r²SCAN gives La3Ga3Al2 [Cmcm] a La 5d projected DOS at the Fermi level (states/eV per La atom) of 0.92, a La 4f projected DOS at the Fermi level (states/eV per La atom) of 0.064, a Ga 4s projected DOS at the Fermi level (states/eV per Ga atom) of 0.016, a Ga 4p projected DOS at the Fermi level (states/eV per Ga atom) of 0.29 and an Al 3p projected DOS at the Fermi level (states/eV per Al atom) of 0.28. r²SCAN predicts that MnRuIr2 [P4/mmm] has a shear modulus G of 165 GPa, an elastic modulus (E) of 409 GPa, a Poisson ratio of 0.24, a calculated density of 16.3 g cm⁻³, a bulk modulus of 264 GPa and an elastic anisotropy (universal index) of 0.47.